Simulation summary

rev-vdW-DF2 predicts that the bimolecular surface step from Al(N(CH₃)₂)3* + RuF₅* to Al(N(CH₃)₂)3F* + RuF₄* on RuAl(100) terminated by Al atoms (remark: this method puts whole depositions too far uphill) has a reaction energy E_rxn, non-interacting separate adsorbates of -2.07 eV.